Simulation summary

Compound; Symmetry; Case; Functional; Remark; ²⁷Al nuclear quadrupole coupling constant (NQCC) [MHz]
alpha-Al2O3; R-3c; nearest-neighbor O_{i}–O_{i} pair, charge +1, spin 1/2, about C1 symmetry, nucleus: Al with 5 O at 1.77 to 2.11 Å, 2.48 Å from the atom with the most spin; DD-PBE0 on HSE06 geometries; the sign means little, as η is near 1; -7.55